compound & system & method & remark & result \\
\hline
7-cation-layer free-standing (001) slab of α-PbO2-structured TiO2 (Pbcn) & Miller indices referred to a 4.5 × 5.5 × 4.9 Å cell, clean surface & r2SCAN+rVV10 & the same calculation in HSE06 missed its lab check; the k-mesh can miss a band edge & bulk-referenced ionization potential (average of the two surfaces) 7.42 eV \\
isolated slab with 8 metal-atom layers built from bulk P21/c ZrO2 in the (-101) orientation & exchange of one O for 2 F on both faces, 2 per face per 35 Å² cell & r2SCAN+rVV10 & not checked against measurements; the k-mesh can miss a band edge & energy from the valence band maximum to the vacuum level (average of both surfaces) 8.63 eV; Eea averaged over the two sides 4.32 eV; computed band-gap energy (counting any surface states) 4.3 eV \\
a free-standing (010) film of 6 cation layers cut from monoclinic (P21/c) HfO2 & with 3 H2O taken up on each face per 26 Å² cell & one-shot HSE06 on r2SCAN+rVV10 orbitals and geometries & not checked against measurements; some molecules are loosely bound and turn easily; sensitive to the arrangement of H; the k-mesh can miss a band edge & energy from the valence band maximum to the vacuum level (average of both surfaces) 6.53 eV; Eea averaged over the two sides 0.67 eV; computed band-gap energy (counting any surface states) 5.9 eV \\
a free-standing (100) film of 6 cation layers cut from antipolar orthorhombic (Pbca) Hf0.5Zr0.5O2 & indexed on a 10.0 × 5.2 × 5.1 Å cell, Hf and Zr in alternate planes, at +1.5% biaxial strain, bare & r2SCAN+rVV10 & the same calculation in HSE06 missed its lab check; the k-mesh can miss a band edge & bulk-referenced ionization potential (average of the two surfaces) 7.93 eV \\